First-principles data

With r2SCAN+D3(BJ)-ATM, we obtain for CdGePAs [Cc, #9] a calculated largest gap near EF of 0.726 eV and a calculated electronic gap between occupied and empty levels of 0.726 eV.

Calculations on the (001) surface of CrPd3Au [C2/c] (9.0 Å film) with PBEsol (remark: not the ground state) yield a magnetic moment per atom of 0.73 Bohr magnetons per atom.

Calculations on a substitutional Li atom (LiS) (site 2 of 2) in S [P32, #145] (1 of 27 replaced) with ωB97X (remark: doubtful) yield a calculated largest gap near EF of 4.837 eV. Measurements on undoped S (Fddd) find a band gap of 2.5 eV.

Calculations on tetragonal Y2Ge2O7 with r2SCAN yield a formation energy from the elements of -2.85 eV atom⁻¹.

Calculations on a (10-11)-oriented Sn4NiPd2 surface [R-3m, #166] (slab thickness = 7.2 Å) with r2SCAN yield a DOS within ~0.2 eV of EF of 0.441 states/eV per atom.

Calculations on Zn2Pd3Ti [P4/mmm, #123] with r2SCAN+D3(BJ)-ATM yield a calculated band gap of 0.00 eV.

With PET-MAD-S 1.6 (machine-learned potential), we obtain for neutral H in an interstitial position (H_i) in Ga2Au3Ba [P6/mmm, #191] (36-site supercell, all Δμ = 0 relative to the elemental phases) an E_f of 0.54 eV.

Calculations on a neutral Pt vacancy defect (VPt) (7-fold site) in Pt5Nb4Ge5 [C2, #5] (supercell size: 28 atoms) with HSE06 yield an average outward relaxation of the first-neighbor shell around the defect of -0.150 Å and a maximum displacement of a host atom from its unrelaxed position of 0.307 Å.

With HSE03, we obtain for a (010) thin film of ZnHf2Si (ca. 9 Å thick, in the ordered crystal's own setting) a workfunction of 3.99 eV.

Calculations on B5P2AsSb2 [R3m, #160] with MACE-MPA-0 (machine-learned potential) yield a modulus of rigidity (Hill average) of 58.15 GPa, a Young's modulus E in the Hill approximation of 153.2 GPa, a single-crystal elastic constant C11 of 212.6 GPa, a single-crystal elastic constant C12 of 92.25 GPa, a single-crystal elastic constant C13 of 95.30 GPa and a single-crystal elastic constant C33 of 276.6 GPa.

Calculations on InAl5As6 [P31m, #157] with LDA (remark: doubtful: it includes the strain energy of another functional's geometry) yield an alloy formation enthalpy from the P63mc parent compounds InAs and AlAs of 1.016 meV atom⁻¹.

With r2SCAN+D3(BJ), we obtain for Cr substituting for Ga (site 1 of 2) in GaSe [P-6m2] (1 in 16) a unit-cell edge length a of 3.769 Å, a c lattice constant of 15.88 Å, a ⟨dNN⟩ (dopant site, 4-fold coordination) of 2.444 Å and a per-atom volume change ΔV/V0 of -0.586 %.

Calculations on a (101)-oriented ZnAu2Mg3 surface [P4/mmm, #123] (slab thickness = 9.4 Å) with HSE06 (remark: doubtful: it includes the strain energy of another functional's geometry) yield a surface energy of 1.06 J/m².

With PET-OMat-S (machine-learned potential), we obtain for MgLaSn [Fmmm] a modulus of rigidity (Hill average) of 32.55 GPa, a Young's modulus E in the Hill approximation of 80.11 GPa, a single-crystal elastic constant C11 of 88.16 GPa, a single-crystal elastic constant C12 of 46.74 GPa, a single-crystal elastic constant C13 of 18.97 GPa and a single-crystal elastic constant C33 of 101.3 GPa.

Calculations on Cd6SSe4Te [C2, #5] with r2SCAN+SOC yield a calculated min. direct gap of 0.905 eV.

With HSE06, we obtain for Pd23SiIn8 [I-4m2] a DOS within ~0.4 eV of EF of 0.290 states/eV per atom.